Ia-3 Gd2O3(110) on F-43m AlSb(110) by r2SCAN+rVV10 -> ideal work of separation 0.80 J m⁻², shortest interatomic distance across the interface 1.77 Å, dipole potential step across the interface -1.91 eV
tetragonal MoO2(100) on top of 1T'-MoTe2(001) by r2SCAN+rVV10 -> ideal work of separation 0.29 J m⁻², shortest interatomic distance across the interface 3.07 Å, interfacial contact potential 1.62 eV